DFT results

formula, space group, system, method, remark, result, experimental value
D024 HfPd3, P63/mmc, -, RPBE, -, average DOS within approximately ±0.4 eV of the Fermi level 0.153 states/eV per atom, -
NiAs-type TiAs, P63/mmc, "(11-20) surface, 3.6 Å film", GGA-PBEsol, -, average DOS within approximately ±0.4 eV of the Fermi level 0.689 states/eV per atom, -
MnCoSn2, Fm-3m, "lead incorporated on the tin sublattice (Pb_Sn), x_Pb = 25%", LDA (VWN), not the ground state, average DOS within approximately ±0.4 eV of the Fermi level 1.068 states/eV per atom; near-EF spin polarization -48.98 %; total spin magnetic moment of the cell 6.69 μ_B; highest spin magnetic moment among all atomic sites 2.911 μ_B, -
HfZr2N3, P-3m1, "niobium incorporated on the zirconium sublattice (Nb_Zr) (site 1 of 2), x_Nb = 25%", revPBE, -, average DOS within approximately ±0.4 eV of the Fermi level 0.291 states/eV per atom, -
B2 ScRu, -, -, r²SCAN, -, average DOS within approximately ±0.4 eV of the Fermi level 0.818 states/eV per atom, -
Hf2TaC3, P-3m1, -, AM05, -, average DOS within approximately ±0.4 eV of the Fermi level 0.229 states/eV per atom, -
bcc vanadium, -, "neutral vanadium interstitial, cell size N_atoms = 32", r²SCAN, -, average DOS within approximately ±0.4 eV of the Fermi level 1.268 states/eV per atom, -
Si2CGe, P63mc, "neutral Si-on-C antisite, 32-atom cell", GGA-PBE, -, average DOS within approximately ±0.4 eV of the Fermi level 0.180 states/eV per atom, -
Nb6InPb, Pm-3, -, rev-vdW-DF2, -, average DOS within approximately ±0.4 eV of the Fermi level 1.290 states/eV per atom; maximum phonon frequency at Γ (simulation cell) 192.2 cm⁻¹, -
Co3Pt2Ni3, Pmmm, -, GGA-PBEsol, -, average DOS within approximately ±0.4 eV of the Fermi level 1.231 states/eV per atom; near-EF spin polarization -60.00 %; highest spin magnetic moment among all atomic sites 1.843 μ_B, -
Hf2TiCN2, I4mm, "tin incorporated on the titanium sublattice (Sn_Ti), 1 in every 5 substituted", PW91, -, average DOS within approximately ±0.4 eV of the Fermi level 0.289 states/eV per atom, -
RuCuAl4, I422, -, DFT-LDA, -, average DOS within approximately ±0.4 eV of the Fermi level 0.507 states/eV per atom, -
WSiC2, R3m, -, r²SCAN, -, average DOS within approximately ±0.4 eV of the Fermi level 0.371 states/eV per atom, -
Ta2NbN3, Pmc21, "neutral vacancy on the niobium sublattice (V_Nb), cell size N_atoms = 24", BLYP, -, average DOS within approximately ±0.4 eV of the Fermi level 0.250 states/eV per atom, -
TiTaSi4, F222, "gallium incorporated on the silicon sublattice (Ga_Si) (10-fold site), 1 in every 24 substituted", r2SCAN+SOC, -, average DOS within approximately ±0.4 eV of the Fermi level 0.245 states/eV per atom, -
SrCd, Pm-3m, "Zr substituting for Sr, 12.5% Zr", r²SCAN, -, average DOS within approximately ±0.4 eV of the Fermi level 0.649 states/eV per atom, -
ordered W0.25Mo0.75N, Cm, "vanadium incorporated on the tungsten sublattice (site 1 of 2), 1 in every 4 substituted", GGA-PBEsol, -, average DOS within approximately ±0.4 eV of the Fermi level 0.428 states/eV per atom, -
Co2AlSi2, P-3m1, -, GGA-PBE, -, average DOS within approximately ±0.4 eV of the Fermi level 0.335 states/eV per atom, -
In2Al4N5P, P3m1, "neutral vacancy on the indium sublattice (V_In) (4-fold site), cell size N_atoms = 36", GGA-PBEsol, -, average DOS within approximately ±0.4 eV of the Fermi level 0.233 states/eV per atom, -
NbW4, R-3m, -, GGA-PBE, -, average DOS within approximately ±0.4 eV of the Fermi level 0.416 states/eV per atom, -
Ba2BiPbO6, C2/m, -, GGA-PBE, -, average DOS within approximately ±0.4 eV of the Fermi level 0.108 states/eV per atom; mixing energy relative to BaBiO3 and BaPbO3 in the C2/m structure -6.782 meV/atom, -
AlTaTe4, -, sheet, GGA-PBE, -, average DOS within approximately ±0.4 eV of the Fermi level 0.347 states/eV per atom, -
Nb2AsP, Imm2, -, GGA-PBE, -, average DOS within approximately ±0.4 eV of the Fermi level 0.277 states/eV per atom, -
TiVSi4, P21/m, -, GGA-PBE, -, average DOS within approximately ±0.4 eV of the Fermi level 0.493 states/eV per atom, -
lautite (CuAsS), Pnma, -, revTPSS, -, average DOS within approximately ±0.4 eV of the Fermi level 0.100 states/eV per atom, -
CoNi2Si6, P-3m1, "neutral silicon antisite on the nickel site (Si_Ni), cell size N_atoms = 36", GGA-PBEsol, -, average DOS within approximately ±0.4 eV of the Fermi level 0.262 states/eV per atom, -
TiRuO4, I41md, -, r²SCAN, -, average DOS within approximately ±0.4 eV of the Fermi level 0.424 states/eV per atom, -
AlCu, R-3m, "neutral copper antisite on the aluminum site (Cu_Al), cell size N_atoms = 32", GGA-PBE, -, average DOS within approximately ±0.4 eV of the Fermi level 0.354 states/eV per atom, -
In2CN, R-3m, "neutral vacancy on the nitrogen sublattice (V_N), cell size N_atoms = 28", GGA-PBE, -, average DOS within approximately ±0.4 eV of the Fermi level 0.364 states/eV per atom, -
ferric oxide, R-3c, -, GGA-PBE, -, average DOS within approximately ±0.4 eV of the Fermi level 0.741 states/eV per atom; near-EF spin polarization -78.69 %; highest spin magnetic moment among all atomic sites 0.941 μ_B, "Fe2O3 (α, corundum, R-3c): ordered moment = 5 μB (for Fe)"
HfZrAl, Ima2, "tungsten incorporated on the zirconium sublattice (W_Zr), x_W = 12.5%", GGA-PBE, -, average DOS within approximately ±0.4 eV of the Fermi level 0.908 states/eV per atom, -
ZrW2, Fd-3m, -, SCAN, -, average DOS within approximately ±0.4 eV of the Fermi level 0.475 states/eV per atom, -